Crystal & Case & Functional & Remark & Uptake-rate ratio of chlorine-passivated silicon to SiO$_2$ at 400 °C (log10 scale) \\
\hline
Cl-passivated Si(100)-2×1 surface (one Cl per dimer atom) relative to amorphous SiO$_2$ with 4.1 OH groups per nm² & initial uptake of SiCl4 with no inhibitor, precursor partial pressure 10 Pa & transition-state theory on HSE06-D3(BJ)//r²SCAN+rVV10 (no better than guessing on published processes) & r2SCAN+rVV10 missed its lab check on sticking probabilities; first steps on ideal surfaces, not a film's selectivity; one patch of a glass that a learned potential made; the reference surface relaxed to a lower form; the slab has a lower form; this approach missed its lab check on selectivity & -21.7 \\